Computed values

With HSEsol, we obtain for SnGe2C (space group R3m) a cell volume per atom of 18.8 A^3/atom.